Calculated properties

Mg6Pd2Cu intermetallic (P-3m1, no. 164); EAM (force field); volume 19.4 Å³/atom
CoPd3 intermetallic (R-3m, no. 166); GAM; volume 15.0 Å³/atom
Mg4Zn4S3O2SeTe2 (Pmm2, no. 25); MACE-MPA-0 (machine-learned potential); volume 21.3 Å³/atom
Sn2BiSbSe5 (Cm, no. 8); DFT-r2SCAN; volume 29.4 Å³/atom